Crystal  Theory  Result
Pm-3m ScPd3(100) on P6222 NbSi2(0001), fit 4  r²SCAN+rVV10  work of separation 4.01 J/m²; shortest distance across 2.32 Å; contact potential 0.626 eV
film of TiO2(110) [P4_2/mnm] on tetragonal SrAu2O4(112)  r²SCAN+rVV10  work of separation 1.54 J/m²; shortest distance across 1.67 Å; interface dipole -0.808 eV
film of hexagonal Mg(0001) on orthorhombic Nb2B3(010)  r²SCAN+rVV10  work of separation 2.69 J/m²; shortest distance across 2.75 Å; contact potential -0.235 eV
film of hexagonal MoSe2(0001) on tetragonal InGaAs2(112) [zincblende (110)]  r²SCAN+rVV10  work of separation 0.265 J/m²; shortest distance across 3.38 Å; interface dipole 0.0279 eV
film of cubic FeRh(100) on trigonal Ta2C(01-11)  r²SCAN+rVV10  work of separation 4.67 J/m²; shortest distance across 2.13 Å; contact potential -0.192 eV
film of CuAl2-type FeSn2(101) on tetragonal Sn(110)  r²SCAN+rVV10  work of separation 1.31 J/m²; shortest distance across 2.70 Å; contact potential -0.281 eV
film of CsCl-type HoMg(110) on cubic TiW(110) [bcc (110)], fit 2  r²SCAN+rVV10  work of separation 2.85 J/m²; shortest distance across 2.85 Å; contact potential -0.986 eV
film of 3C-Ag(100) on rutile-type IrO2(110)  r²SCAN+rVV10  work of separation 1.77 J/m²; shortest distance across 2.30 Å; contact potential -1.72 eV